Relaxed structures from a DFT study of Si on Ga's site at the Ga core of the perfect 60° dislocation in GaAs (F-43m)

They can include metastable forms and reference structures, such as a clean host or a free molecule. Learned potentials proposed many of the starting structures, and made any amorphous part.

The defect in the dipole's cell (As288Ga287Si, charge -1), relaxed in r2SCAN:
576
Lattice="18.9511 -19.7375 -0.8986 22.6495 19.7375 0.508 0 0 16.0337" pbc="T T T"
As 24.767 -0.433 -0.216
As 23.009 -3.711 0.015
Ga 18.335 -2.882 0.001
Ga 25.312 -2.861 0.016
Ga 23.177 -6.171 0.142
As 16.098 -3.758 0.088
As 20.645 -16.856 0.208
Ga 23.024 -16.023 0.206
As 23.19 -13.555 0.236
As 25.609 -10.268 0.232
Ga 20.925 -9.452 0.223
As 20.87 -6.994 0.164
As 27.963 -6.905 0.207
Ga 16.263 -6.2 0.225
As 30.354 -3.4 0.179
Ga 16.124 -16.041 0.262
As 16.277 -13.586 0.325
Ga 25.555 -12.759 0.252
Ga 18.579 -12.741 0.265
As 18.621 -10.286 0.267
Ga 27.955 -9.422 0.272
Ga 30.304 -5.951 0.271
Ga 14.059 -9.493 0.387
As 14.006 -7.069 0.391
Ga 11.647 -3.02 0.416
As 11.141 -0.645 0.385
As 11.769 -10.304 0.514
Ga 32.929 -2.714 0.454
Ga 9.474 -6.37 0.623
As 33.62 -0.328 0.628
Ga 35.973 0.403 0.642
As 7.162 -7.049 0.729
As 9.473 -3.987 0.745
As 40.447 -0.437 0.655
As 36.475 2.845 0.832
Ga 5.174 -2.855 0.876
Ga 1.209 0.443 1.044
Si 32.091 3.971 1.037
Ga 34.452 7.026 0.958
As 5.715 -0.438 1.072
Ga 8.139 0.332 1.067
As 8.823 2.746 1.139
As 32.122 6.311 1.068
Ga 30.266 0.866 1.16
Ga 29.807 10.281 1.173
As 29.876 3.279 1.255
Ga 11.359 3.455 1.268
As 11.315 6.007 1.253
Ga 13.652 6.93 1.331
Ga 27.535 7.112 1.284
As 13.657 9.451 1.276
As 27.508 9.524 1.283
Ga 16.004 10.275 1.349
As 16.065 12.761 1.346
Ga 25.33 13.596 1.346
Ga 25.458 3.734 1.426
As 18.406 6.152 1.416
As 25.304 6.186 1.374
Ga 20.713 6.982 1.415
As 20.669 9.444 1.382
Ga 22.973 10.282 1.361
As 23.028 12.74 1.382
Ga 18.426 13.558 1.392
As 18.629 16.02 1.446
As 25.506 16.047 1.419
As 14.446 -0.544 1.548
As 16.254 2.836 1.471
As 23.214 2.863 1.53
Ga 18.558 3.686 1.504
Ga 21.002 16.865 1.46
Ga 16.676 0.386 1.675
As 21.35 -0.44 1.766
As 28.251 -0.29 1.806
Ga 23.606 0.419 1.757
As 19.517 -3.717 2.028
Ga 21.793 -2.88 1.99
As 26.61 -3.632 2.06
Ga 14.933 -2.93 2.074
Ga 28.942 -2.683 2.089
Ga 19.532 -16.021 2.221
Ga 22.039 -12.73 2.241
As 22.093 -10.265 2.229
Ga 24.424 -9.444 2.225
As 17.417 -7.016 2.229
As 24.391 -6.969 2.161
Ga 19.696 -6.172 2.16
Ga 26.717 -6.111 2.183
As 17.198 -16.885 2.255
As 19.709 -13.563 2.262
Ga 15.177 -12.736 2.342
As 29.119 -10.309 2.294
Ga 17.478 -9.462 2.275
As 31.476 -6.873 2.302
As 15.194 -10.301 2.375
Ga 12.87 -6.268 2.413
Ga 33.855 -6.111 2.444
As 12.751 -3.855 2.399
Ga 10.637 -9.523 2.545
As 34.019 -3.632 2.485
Ga 32.322 0.673 2.508
As 10.613 -7.125 2.599
Ga 36.454 -2.863 2.554
As 36.996 -0.436 2.664
Ga 39.366 0.415 2.669
Ga 6.075 -6.207 2.76
Ga 8.465 -3.094 2.792
Ga 35.422 3.777 2.823
As 6.163 -3.775 2.855
As 33.111 3.041 2.916
As 35.533 6.2 2.944
As 2.281 -0.412 3.043
As 9.055 -0.727 3.094
Ga 4.657 0.438 3.075
As 5.205 2.867 3.107
Ga 7.654 3.624 3.138
Ga 30.968 7.102 3.12
As 30.967 9.507 3.146
As 7.76 6.117 3.163
Ga 10.14 6.899 3.235
As 12.669 2.708 3.312
Ga 28.746 3.976 3.29
As 28.676 6.372 3.289
Ga 12.488 10.334 3.257
Ga 26.384 10.324 3.304
As 26.422 12.756 3.338
Ga 13.149 0.236 3.431
Ga 14.991 3.639 3.431
As 14.879 6.125 3.36
As 21.88 6.16 3.429
Ga 17.209 6.967 3.405
Ga 24.159 7.006 3.382
As 17.181 9.445 3.363
As 24.11 9.458 3.361
Ga 19.51 10.264 3.385
As 19.574 12.729 3.394
Ga 21.903 13.565 3.396
Ga 24.437 16.893 3.44
As 19.768 2.858 3.536
As 26.6 2.932 3.452
Ga 22.045 3.703 3.515
As 22.103 16.023 3.454
As 17.894 -0.446 3.73
Ga 20.154 0.41 3.729
Ga 27.047 0.512 3.736
As 24.818 -0.413 3.803
As 23.019 -3.701 4.023
Ga 18.336 -2.88 4.011
Ga 25.325 -2.85 4.02
Ga 23.182 -6.164 4.149
As 16.1 -3.755 4.097
As 20.643 -16.856 4.216
Ga 23.023 -16.023 4.215
As 23.189 -13.555 4.244
As 25.608 -10.268 4.239
Ga 20.925 -9.45 4.23
As 20.874 -6.99 4.172
As 27.959 -6.907 4.211
Ga 16.266 -6.195 4.233
As 30.33 -3.41 4.171
Ga 16.086 -16.043 4.258
As 16.266 -13.587 4.332
Ga 25.554 -12.759 4.26
Ga 18.572 -12.743 4.271
As 18.619 -10.286 4.274
Ga 27.954 -9.425 4.278
Ga 30.3 -5.962 4.27
Ga 14.067 -9.483 4.396
As 14.011 -7.061 4.4
Ga 11.648 -3.021 4.425
As 11.143 -0.646 4.395
As 11.783 -10.292 4.524
Ga 32.864 -2.69 4.458
Ga 9.475 -6.371 4.633
As 33.402 -0.242 4.565
Ga 35.845 0.437 4.632
As 7.165 -7.055 4.737
As 40.443 -0.438 4.662
As 9.474 -3.988 4.753
As 36.412 2.862 4.82
Ga 5.176 -2.856 4.885
Ga 32.117 3.965 5.008
Ga 34.44 7.039 4.972
As 5.72 -0.44 5.079
Ga 8.142 0.332 5.075
Ga 1.208 0.444 5.051
As 8.824 2.746 5.148
As 32.129 6.353 5.082
As 29.883 3.14 5.235
Ga 29.814 10.272 5.183
Ga 11.359 3.455 5.277
As 11.316 6.008 5.261
Ga 13.652 6.93 5.338
Ga 27.539 7.112 5.313
As 13.657 9.452 5.282
As 27.512 9.524 5.299
As 18.406 6.151 5.425
As 25.305 6.194 5.391
Ga 20.713 6.981 5.428
As 20.67 9.443 5.392
Ga 16.003 10.276 5.356
Ga 22.974 10.28 5.373
As 23.03 12.738 5.391
As 16.066 12.763 5.351
Ga 18.427 13.559 5.4
Ga 25.331 13.594 5.36
As 25.508 16.045 5.429
As 16.255 2.836 5.481
As 23.214 2.865 5.539
Ga 18.56 3.685 5.515
Ga 25.452 3.746 5.452
As 18.627 16.021 5.452
Ga 21 16.863 5.467
As 14.446 -0.543 5.559
Ga 16.675 0.387 5.687
As 21.36 -0.438 5.775
As 28.258 -0.354 5.796
Ga 23.617 0.422 5.763
As 19.521 -3.715 6.036
Ga 21.798 -2.878 5.999
Ga 30.255 0.9 6.048
As 26.607 -3.647 6.071
Ga 14.934 -2.93 6.083
Ga 28.957 -2.759 6.119
Ga 19.516 -16.022 6.222
Ga 22.034 -12.732 6.248
As 22.091 -10.266 6.237
Ga 24.422 -9.447 6.233
As 17.42 -7.014 6.237
As 24.389 -6.972 6.17
Ga 19.698 -6.169 6.169
Ga 26.718 -6.125 6.192
As 17.173 -16.881 6.252
As 19.702 -13.564 6.268
As 29.119 -10.309 6.301
Ga 17.481 -9.46 6.285
As 31.475 -6.873 6.305
Ga 15.174 -12.734 6.353
As 15.197 -10.298 6.385
Ga 12.87 -6.268 6.422
Ga 33.853 -6.1 6.439
As 12.752 -3.855 6.409
As 34.011 -3.611 6.469
Ga 10.637 -9.525 6.553
As 10.614 -7.126 6.609
Ga 36.448 -2.852 6.553
As 36.945 -0.417 6.633
Ga 39.336 0.42 6.655
Ga 32.567 0.713 6.71
Ga 6.076 -6.212 6.768
Ga 8.464 -3.095 6.801
As 6.163 -3.779 6.863
Ga 35.443 3.78 6.865
As 2.289 -0.411 7.044
As 33.157 3.073 6.982
As 35.533 6.204 6.954
As 9.053 -0.728 7.102
Ga 4.662 0.438 7.08
As 5.205 2.867 7.114
Ga 7.654 3.624 7.146
Ga 30.989 7.105 7.12
As 7.761 6.117 7.17
Ga 10.14 6.899 7.243
As 30.964 9.509 7.165
As 12.669 2.707 7.321
Ga 28.764 3.913 7.269
As 28.707 6.321 7.282
Ga 12.488 10.334 7.264
Ga 26.39 10.314 7.323
Ga 13.146 0.235 7.439
Ga 14.99 3.639 7.44
As 14.878 6.125 7.367
As 21.882 6.159 7.441
Ga 17.207 6.966 7.413
Ga 24.16 7.006 7.4
As 17.181 9.442 7.368
As 24.112 9.457 7.373
Ga 19.51 10.263 7.393
As 19.575 12.728 7.4
As 26.425 12.749 7.351
Ga 21.903 13.564 7.403
Ga 24.438 16.896 7.445
As 19.772 2.858 7.547
As 26.6 2.915 7.469
Ga 22.05 3.701 7.53
As 22.106 16.022 7.459
As 17.899 -0.444 7.739
Ga 20.162 0.41 7.739
As 24.828 -0.428 7.809
Ga 27.055 0.497 7.763
As 23.02 -3.704 8.033
Ga 18.338 -2.879 8.019
Ga 25.33 -2.865 8.038
As 16.101 -3.754 8.105
As 20.633 -16.853 8.219
Ga 23.017 -16.022 8.219
As 25.607 -10.27 8.247
Ga 20.926 -9.45 8.239
As 20.874 -6.99 8.181
As 27.959 -6.912 8.222
Ga 16.267 -6.195 8.241
Ga 23.182 -6.167 8.159
As 30.342 -3.428 8.199
Ga 16.105 -16.04 8.281
As 16.269 -13.584 8.343
As 23.187 -13.555 8.251
Ga 25.553 -12.761 8.268
Ga 18.573 -12.741 8.281
As 18.621 -10.285 8.284
Ga 27.954 -9.43 8.287
Ga 30.304 -5.98 8.283
Ga 14.065 -9.485 8.405
As 14.011 -7.062 8.408
Ga 11.647 -3.022 8.434
As 11.141 -0.647 8.404
As 11.782 -10.296 8.533
Ga 32.889 -2.733 8.481
Ga 9.474 -6.373 8.641
As 40.445 -0.433 8.64
As 7.162 -7.056 8.749
As 33.517 -0.312 8.68
Ga 35.924 0.438 8.673
As 9.473 -3.99 8.763
Ga 5.176 -2.857 8.893
As 36.443 2.867 8.855
Ga 1.208 0.446 9.044
Ga 34.436 7.034 8.983
As 5.719 -0.441 9.087
Ga 8.141 0.331 9.084
Ga 32.127 3.944 9.053
As 32.127 6.339 9.094
As 8.824 2.746 9.155
Ga 29.811 10.272 9.195
As 29.891 3.108 9.26
Ga 11.359 3.455 9.285
As 11.315 6.007 9.269
Ga 13.652 6.93 9.346
Ga 27.567 7.058 9.316
As 13.656 9.452 9.29
As 27.522 9.485 9.305
As 16.065 12.764 9.347
As 18.404 6.151 9.433
As 25.314 6.18 9.4
Ga 20.711 6.981 9.436
As 20.668 9.443 9.399
Ga 16.002 10.277 9.358
Ga 22.972 10.281 9.381
As 23.029 12.739 9.399
Ga 18.426 13.561 9.401
Ga 25.329 13.601 9.364
As 18.629 16.025 9.447
As 25.507 16.05 9.435
As 16.255 2.836 9.488
Ga 18.56 3.685 9.524
Ga 25.466 3.732 9.481
Ga 21.003 16.867 9.468
As 14.444 -0.544 9.565
As 23.223 2.858 9.552
Ga 16.672 0.386 9.692
As 21.373 -0.438 9.782
As 28.283 -0.359 9.821
Ga 23.637 0.417 9.781
As 19.521 -3.715 10.044
Ga 21.799 -2.879 10.009
As 26.611 -3.651 10.087
Ga 14.933 -2.93 10.09
Ga 28.963 -2.766 10.143
Ga 30.295 0.874 10.111
Ga 19.525 -16.02 10.237
As 22.092 -10.266 10.246
Ga 24.423 -9.448 10.242
As 17.42 -7.014 10.245
As 24.39 -6.973 10.179
Ga 19.698 -6.169 10.177
Ga 26.719 -6.129 10.205
As 17.188 -16.878 10.275
As 19.708 -13.562 10.277
Ga 22.038 -12.731 10.256
As 29.118 -10.312 10.311
Ga 17.481 -9.46 10.294
As 31.477 -6.882 10.32
Ga 15.174 -12.734 10.364
As 15.197 -10.299 10.393
Ga 12.869 -6.269 10.43
Ga 33.86 -6.128 10.448
As 12.751 -3.856 10.417
As 34.036 -3.651 10.48
Ga 10.634 -9.529 10.56
As 10.612 -7.129 10.618
Ga 36.471 -2.864 10.562
As 37.037 -0.438 10.638
Ga 39.394 0.42 10.658
Ga 6.075 -6.212 10.778
Ga 8.463 -3.095 10.809
Ga 32.613 0.706 10.756
As 6.162 -3.779 10.873
Ga 35.44 3.779 10.89
As 2.281 -0.408 11.047
As 33.154 3.073 11.046
As 35.534 6.203 10.965
As 9.052 -0.727 11.112
Ga 4.656 0.438 11.085
As 5.203 2.867 11.118
Ga 30.986 7.097 11.124
Ga 7.652 3.624 11.152
As 7.759 6.116 11.178
As 30.963 9.502 11.175
As 12.668 2.707 11.329
As 28.721 6.271 11.303
Ga 10.139 6.897 11.252
Ga 12.488 10.328 11.274
Ga 26.387 10.321 11.308
As 26.422 12.754 11.349
Ga 13.147 0.235 11.447
Ga 14.989 3.639 11.447
Ga 28.808 3.844 11.356
As 14.877 6.126 11.376
As 21.881 6.157 11.445
Ga 17.206 6.968 11.42
Ga 24.162 7 11.404
As 17.178 9.445 11.374
As 24.112 9.453 11.378
Ga 19.508 10.265 11.399
As 19.573 12.73 11.405
Ga 21.901 13.568 11.408
As 26.614 2.896 11.493
Ga 22.054 3.7 11.54
As 22.104 16.026 11.464
Ga 24.436 16.898 11.452
As 19.773 2.858 11.554
As 17.894 -0.446 11.741
Ga 20.155 0.409 11.738
As 24.848 -0.427 11.826
Ga 27.094 0.479 11.815
As 23.019 -3.705 12.041
Ga 18.335 -2.881 12.026
As 16.099 -3.756 12.112
Ga 25.328 -2.866 12.053
As 20.647 -16.855 12.228
Ga 23.025 -16.022 12.228
Ga 20.926 -9.451 12.248
As 20.873 -6.991 12.189
As 27.961 -6.912 12.234
Ga 16.265 -6.197 12.249
Ga 23.181 -6.168 12.168
As 30.352 -3.426 12.214
Ga 16.1 -16.04 12.3
As 23.19 -13.556 12.26
Ga 25.554 -12.76 12.277
Ga 18.578 -12.741 12.29
As 18.621 -10.286 12.293
As 25.608 -10.27 12.257
Ga 27.955 -9.428 12.297
Ga 30.306 -5.974 12.295
As 16.275 -13.585 12.351
Ga 14.063 -9.488 12.412
As 14.009 -7.065 12.416
Ga 11.647 -3.021 12.442
As 11.141 -0.647 12.412
As 11.779 -10.301 12.54
Ga 32.917 -2.756 12.479
Ga 9.474 -6.372 12.648
As 33.658 -0.368 12.629
As 40.459 -0.437 12.661
Ga 36.009 0.423 12.658
As 7.164 -7.059 12.758
As 9.473 -3.989 12.771
Ga 5.172 -2.854 12.901
As 36.434 2.866 12.882
Ga 34.428 7.027 12.99
As 5.712 -0.437 13.095
Ga 8.137 0.332 13.092
Ga 1.217 0.445 13.06
Ga 32.063 3.926 13.101
As 32.119 6.323 13.102
As 8.821 2.746 13.163
Ga 29.814 10.268 13.204
Ga 11.358 3.455 13.293
As 11.314 6.007 13.278
Ga 27.544 7.101 13.282
As 13.656 9.451 13.302
As 27.512 9.516 13.294
As 29.892 2.968 13.36
As 18.404 6.153 13.44
As 25.312 6.175 13.402
Ga 13.651 6.929 13.356
Ga 20.712 6.982 13.442
As 20.668 9.444 13.406
Ga 16.004 10.271 13.37
Ga 22.972 10.283 13.384
As 23.026 12.741 13.405
As 16.067 12.755 13.364
Ga 18.427 13.555 13.412
Ga 25.328 13.598 13.37
As 25.504 16.049 13.443
As 16.254 2.836 13.495
Ga 18.558 3.686 13.529
Ga 25.481 3.721 13.503
As 18.637 16.017 13.461
Ga 21.008 16.866 13.479
As 14.446 -0.544 13.573
As 23.227 2.862 13.56
Ga 16.675 0.386 13.699
As 21.352 -0.441 13.778
Ga 23.609 0.416 13.77
As 28.318 -0.351 13.861
Ga 21.794 -2.881 14.014
As 19.518 -3.717 14.052
As 26.605 -3.657 14.096
Ga 14.933 -2.93 14.099
Ga 28.949 -2.742 14.143
Ga 19.537 -16.021 14.242
As 24.386 -6.978 14.188
Ga 19.697 -6.171 14.186
Ga 26.712 -6.128 14.214
As 17.206 -16.884 14.277
As 19.71 -13.563 14.286
Ga 22.039 -12.732 14.265
As 22.091 -10.268 14.254
As 29.118 -10.31 14.321
Ga 17.481 -9.46 14.302
Ga 24.421 -9.45 14.251
As 17.418 -7.015 14.254
As 31.476 -6.875 14.333
Ga 15.186 -12.731 14.37
As 15.196 -10.298 14.401
Ga 12.87 -6.268 14.438
As 12.751 -3.855 14.425
Ga 33.86 -6.126 14.463
As 34.039 -3.652 14.499
Ga 10.637 -9.523 14.564
As 10.613 -7.125 14.625
Ga 36.472 -2.868 14.571
Ga 32.648 0.594 14.629
Ga 30.289 0.794 14.642
As 37.043 -0.446 14.664
Ga 39.396 0.414 14.678
Ga 6.074 -6.207 14.783
Ga 8.463 -3.094 14.817
As 6.161 -3.775 14.88
Ga 35.429 3.792 14.926
As 35.544 6.21 14.967
As 9.052 -0.726 15.119
As 2.28 -0.409 15.065
Ga 4.655 0.439 15.099
As 5.205 2.867 15.13
As 33.129 3.055 15.096
Ga 30.966 7.097 15.109
Ga 7.653 3.624 15.163
As 7.76 6.117 15.188
As 30.97 9.502 15.19
As 12.669 2.708 15.337
Ga 28.777 3.989 15.251
As 28.671 6.379 15.287
Ga 10.139 6.899 15.261
Ga 12.487 10.333 15.285
Ga 26.385 10.317 15.318
As 14.878 6.125 15.385
Ga 17.207 6.968 15.43
Ga 24.162 7.006 15.402
As 17.18 9.445 15.387
As 24.109 9.457 15.383
Ga 19.509 10.265 15.409
As 19.573 12.73 15.418
As 26.422 12.752 15.358
Ga 21.901 13.567 15.419
Ga 13.148 0.236 15.455
As 26.644 2.886 15.503
Ga 14.99 3.639 15.455
Ga 22.045 3.699 15.541
As 21.882 6.158 15.452
As 22.102 16.025 15.478
Ga 24.436 16.896 15.463
As 19.767 2.858 15.56
Ga 20.158 0.409 15.748
As 17.897 -0.447 15.752
Ga 27.012 0.416 15.779
